DFT results

CuHgZnAlTe4 [I-4] was studied in r2SCAN+rVV10, where its E_form equals -0.37 eV atom⁻¹.
Within r²SCAN, K2Ba4Sn7Sb2O24 [C2/m] is found to have an E_form of -2.10 eV atom⁻¹.
Within r2SCAN+rVV10, K6O2Se [P-31m] is found to have an E_form of -1.18 eV atom⁻¹.
Ag3Zn5Al3 [P3m1] was studied in r²SCAN, where its E_form equals -0.01 eV atom⁻¹.